Computed values

formula	space group	case	theory	remark	result
ε-Hf3N2(11-20) surface	-	6.4 Å thick film	PBE	-	average nearest-neighbor distance ⟨d_NN⟩ 2.143 angstrom; z_max − z_min of the slab's atomic positions 4.764 angstrom; min. internuclear distance 2.046 angstrom
ordered InP0.5As0.5(1 1 0) surface	I-42d	6.4 Å thick film	PBE	-	average nearest-neighbor distance ⟨d_NN⟩ 2.590 angstrom; z_max − z_min of the slab's atomic positions 4.896 angstrom; min. internuclear distance 2.542 angstrom
N3Sc2Y(1 1 0) surface	I4/mmm	4.6 Å thick film	PBEsol	-	average nearest-neighbor distance ⟨d_NN⟩ 2.152 angstrom; z_max − z_min of the slab's atomic positions 2.436 angstrom; min. internuclear distance 2.076 angstrom
MgSb2(0 1 0) surface	P21/m	10.1 Å thick film	PBEsol	-	average nearest-neighbor distance ⟨d_NN⟩ 2.857 angstrom; z_max − z_min of the slab's atomic positions 8.379 angstrom; min. internuclear distance 2.772 angstrom
beta-AgMgSb	P4/nmm	(100) surface, 4.5 Å film	PBE	-	average nearest-neighbor distance ⟨d_NN⟩ 2.853 angstrom; z_max − z_min of the slab's atomic positions 2.868 angstrom; min. internuclear distance 2.813 angstrom
Mo2W(0 0 1) surface	Fmmm	13.4 Å thick film	PBE	-	average nearest-neighbor distance ⟨d_NN⟩ 2.691 angstrom; z_max − z_min of the slab's atomic positions 11.03 angstrom; min. internuclear distance 2.666 angstrom
Ge2SbScSe5	P3m1	2D slab, 1L	rev-vdW-DF2	-	average nearest-neighbor distance ⟨d_NN⟩ 2.760 angstrom; vertical distance between the top and bottom atoms 13.13 angstrom; unit-cell edge length a 3.966 angstrom
N2TaW(11-20) surface	P-6m2	7.2 Å thick film	PBEsol	-	average nearest-neighbor distance ⟨d_NN⟩ 2.107 angstrom; z_max − z_min of the slab's atomic positions 5.667 angstrom; min. internuclear distance 2.020 angstrom
HfTa2Si6	-	(001) film, about 13 Å thick ({0001} on the underlying hexagonal axes), with V for the outermost Si	PBEsol	-	average nearest-neighbor distance ⟨d_NN⟩ 2.584 angstrom; vertical distance between the top and bottom atoms 11.30 angstrom; distance from a substituted site to the nearest host atom in the film 2.575 angstrom
KO2Sc(11-20) surface	R-3m	4.8 Å thick film	PBEsol	-	average nearest-neighbor distance ⟨d_NN⟩ 2.207 angstrom; z_max − z_min of the slab's atomic positions 3.871 angstrom; min. internuclear distance 1.981 angstrom
GaSb(1 1 0) surface	-	6.6 Å thick film	r2SCAN	-	average nearest-neighbor distance ⟨d_NN⟩ 2.650 angstrom; z_max − z_min of the slab's atomic positions 4.854 angstrom; min. internuclear distance 2.639 angstrom
D022 Al3Ta(1 0 0) surface	-	7.7 Å thick film	PBEsol	-	average nearest-neighbor distance ⟨d_NN⟩ 2.693 angstrom; z_max − z_min of the slab's atomic positions 5.821 angstrom; min. internuclear distance 2.657 angstrom
ordered Hf0.5Zr0.5Se3	Pm	2D slab, 1L	PBE+D3(BJ)	-	average nearest-neighbor distance ⟨d_NN⟩ 2.558 angstrom; vertical distance between the top and bottom atoms 6.189 angstrom; unit-cell edge length a 3.714 angstrom; length of lattice vector b 5.367 angstrom
SeZn	-	slab model of the (110) surface, thickness ≈ 12 Å, S substituted for the outermost Se	PBE	-	average nearest-neighbor distance ⟨d_NN⟩ 2.390 angstrom; vertical distance between the top and bottom atoms 10.10 angstrom; distance from a substituted site to the nearest host atom in the film 2.318 angstrom
Cd3Hg2S3Se2	R3m	(11-20) surface, 8.6 Å film	r2SCAN	-	average nearest-neighbor distance ⟨d_NN⟩ 2.514 angstrom; z_max − z_min of the slab's atomic positions 7.085 angstrom; min. internuclear distance 2.465 angstrom
CoPRe(0 1 0) surface	Pnma	5.6 Å thick film	PBEsol	-	average nearest-neighbor distance ⟨d_NN⟩ 2.248 angstrom; z_max − z_min of the slab's atomic positions 3.927 angstrom; min. internuclear distance 2.185 angstrom
zinc-blende BP	F-43m	(110) surface, 8.0 Å film	PBEsol	-	average nearest-neighbor distance ⟨d_NN⟩ 1.921 angstrom; z_max − z_min of the slab's atomic positions 6.695 angstrom; min. internuclear distance 1.893 angstrom
C2MoSi(11-20) surface	P3m1	4.6 Å thick film	r2SCAN	-	average nearest-neighbor distance ⟨d_NN⟩ 1.860 angstrom; z_max − z_min of the slab's atomic positions 3.306 angstrom; min. internuclear distance 1.801 angstrom
CoIP	Pca21	2D slab, 2 ML	rev-vdW-DF2	doubtful: the cells may differ in a second way, such as a distortion that only some of them made, so their differences needn't come from the stated change	average nearest-neighbor distance ⟨d_NN⟩ 2.243 angstrom; average spacing between neighboring layers 8.460 angstrom
CTi(0001) surface	P63/mmc	17.2 Å thick film	PBE	-	average nearest-neighbor distance ⟨d_NN⟩ 2.083 angstrom; z_max − z_min of the slab's atomic positions 14.96 angstrom; min. internuclear distance 2.069 angstrom
NiPd(10-10) surface	R-3m	5.4 Å thick film	PBEsol	-	average nearest-neighbor distance ⟨d_NN⟩ 2.478 angstrom; z_max − z_min of the slab's atomic positions 4.614 angstrom; min. internuclear distance 2.392 angstrom
AuIn2Sn2(0 0 1) surface	C2/m	19.1 Å thick film	PBE	-	average nearest-neighbor distance ⟨d_NN⟩ 2.977 angstrom; z_max − z_min of the slab's atomic positions 17.03 angstrom; min. internuclear distance 2.907 angstrom
O5Ta2(1 1 0) surface	Cmmm	7.4 Å thick film	PBEsol	-	average nearest-neighbor distance ⟨d_NN⟩ 1.888 angstrom; z_max − z_min of the slab's atomic positions 5.914 angstrom; min. internuclear distance 1.834 angstrom
Heusler Ag2LiSn(1 1 0) surface	-	9.3 Å thick film	PBEsol	-	average nearest-neighbor distance ⟨d_NN⟩ 2.774 angstrom; z_max − z_min of the slab's atomic positions 7.702 angstrom; min. internuclear distance 2.754 angstrom
ordered Zr0.5Ti0.5O2(1 0 0) surface	Pmn21	5.9 Å thick film	PBE	-	average nearest-neighbor distance ⟨d_NN⟩ 1.850 angstrom; z_max − z_min of the slab's atomic positions 5.186 angstrom; min. internuclear distance 1.813 angstrom
WMoN2	P3m1	(11-20) surface, 5.9 Å film	PBE	-	average nearest-neighbor distance ⟨d_NN⟩ 1.969 angstrom; z_max − z_min of the slab's atomic positions 4.710 angstrom; min. internuclear distance 1.930 angstrom
Cd5SeTe4	R3m	(010) surface, 9.3 Å film	PBE	-	average nearest-neighbor distance ⟨d_NN⟩ 2.761 angstrom; z_max − z_min of the slab's atomic positions 7.550 angstrom; min. internuclear distance 2.621 angstrom
B1 HLi	-	-	PBEsol	doubtful	average nearest-neighbor distance ⟨d_NN⟩ 2.000 angstrom; min. internuclear distance 2.000 angstrom
cubic CNb(0 0 1) surface	-	9.0 Å thick film	PBE	-	average nearest-neighbor distance ⟨d_NN⟩ 2.141 angstrom; z_max − z_min of the slab's atomic positions 6.783 angstrom; min. internuclear distance 2.046 angstrom
ordered Sn0.375Ge0.625S0.5Se0.5	Pm	2D slab, 1L	r2SCAN+rVV10	-	average nearest-neighbor distance ⟨d_NN⟩ 2.497 angstrom; vertical distance between the top and bottom atoms 8.280 angstrom; unit-cell edge length a 3.823 angstrom; length of lattice vector b 9.036 angstrom
Ge4Se3Sn2Te3(0 1 0) surface	Cm	6.3 Å thick film	PBEsol	-	average nearest-neighbor distance ⟨d_NN⟩ 2.639 angstrom; z_max − z_min of the slab's atomic positions 4.135 angstrom; min. internuclear distance 2.345 angstrom
BFeNi(0 1 0) surface	Ima2	7.5 Å thick film	PBEsol	-	average nearest-neighbor distance ⟨d_NN⟩ 2.028 angstrom; z_max − z_min of the slab's atomic positions 6.537 angstrom; min. internuclear distance 1.898 angstrom